Calculated properties

amorphous In-Ga-O with In:Ga = 2:1, In atom (neighbours O at 2.12, 2.12, 2.17, 2.18 and 2.44 Å; H at 1.93 Å; nearest metal Ga at 3.06 Å; 1.93 Å from the defect) at interstitial H (charge -1; as H on metal; nearest metals In at 1.9 Å, In at 1.9 Å, Ga at 2.3 Å, In at 3.2 Å and Ga at 3.3 Å) / LAK ΔSCF on r²SCAN geometries (remark: not checked against measurements; a learned potential made the glass; usually not the lowest form at this charge; without the cell's charged background, about 0.2 eV higher per unit of positive charge) / indium 3d core-level binding energy minus its mean value in the film without defects: -0.04 eV
a-In–Ga–Zn–O with cation ratio In:Ga:Zn = 3:2:1, In atom (with a share of the trapped electrons; neighbours O at 2.10, 2.20, 2.27, 2.40 and 2.53 Å; nearest metal In at 3.00 Å; 1.9 Å from the defect) at an O vacancy (charge 0; the missing O was bonded to 3 In and 1 Ga; nearest metals In at 1.9 Å, In at 2.1 Å, In at 2.4 Å, Ga at 2.4 Å and Ga at 3.7 Å) / HSE06 ΔSCF on r²SCAN geometries (remark: not checked against measurements; a learned potential made the glass; it may ionize in a larger cell) / indium 3d core-level binding energy minus its mean value in the film without defects: -0.87 eV
amorphous In-Zn-O with In:Zn = 5:1, In atom (with a share of the trapped electrons; neighbours O at 2.14, 2.22, 2.27, 2.30 and 2.43 Å; nearest metal Zn at 2.68 Å; 1.85 Å from the defect) at an O vacancy (charge 0; the missing O was bonded to 1 In and 2 Zn; nearest metals Zn at 1.6 Å, Zn at 1.6 Å, In at 1.8 Å, In at 3.1 Å and In at 3.6 Å) / HSE06 ΔSCF on r²SCAN geometries (remark: not checked against measurements; a learned potential made the glass) / indium 3d core-level binding energy minus its mean value in the film without defects: -0.25 eV
a-In–Ga–Zn–O with cation ratio In:Ga:Zn = 5:1:6, In atom (neighbours O at 2.11, 2.11, 2.12, 2.18 and 2.18 Å; nearest metal Zn at 3.02 Å; 2.19 Å from the defect) at an O vacancy (charge +2; the missing O was bonded to 2 In and 2 Zn; nearest metals Zn at 2.1 Å, In at 2.2 Å, In at 2.3 Å, Zn at 2.4 Å and Zn at 3.2 Å) / HSE06 ΔSCF on r²SCAN geometries (remark: not checked against measurements; a learned potential made the glass; without the cell's charged background, about 0.2 eV higher per unit of positive charge) / indium 3d core-level binding energy minus its mean value in the film without defects: 0.11 eV